Calculated properties

formula  symmetry  method  E_f [eV per atom]  measured
Bi₁₅Sc₁₆TcO₄₈  P1  r²SCAN  -2.52  -
CsTbZnSe3  Cmcm  HSE  -1.61  -
RhAsTe  P2₁3  r²SCAN+rVV10  -0.57  -
Th₂NiRu  Fm3̄m  r²SCAN  -0.27  -
CaAgSeF  P4/nmm  r²SCAN+rVV10  -2.22  -
KGaTe₂  Fdd2  r²SCAN+rVV10  -0.79  -
Cs₂Y₂Sb₂Se₉  C2/m  r²SCAN+rVV10  -1.20  -
InMo7(P2O7)8  P-1  r²SCAN+U  -2.33  -
Pr2Ni2In  P4/mbm  r²SCAN  -0.41  -
Hf₂TcRu  Fm3̄m  r²SCAN  -0.70  -
GeBrF  Pnma  r²SCAN+rVV10  -1.33  -
Na₂Ti₂O₅ (sodium dititanate)  C2/m  r²SCAN  -2.86  Na2Ti2O5 (orthorhombic): formation enthalpy -2513.7 kJ/mol (298 K)